First-principles data

Q: What does vdW-DF3-opt2 give for NaLiZnGeSe4 (Pc) (remark: doubtful: it includes the strain energy of another functional's geometry)?
A: The mixing energy relative to Li2ZnGeSe4 and Na2ZnGeSe4 in the Pc structure is 22.73 meV/atom.

Task: estimate the PBEsol result for Na3LiZn2Ge2Se8 (No. 1) (remark: doubtful: the cell and its end members may not have kept one structure).
Answer: mixing energy relative to Li2ZnGeSe4 and Na2ZnGeSe4 in the Pc structure 16.37 meV/atom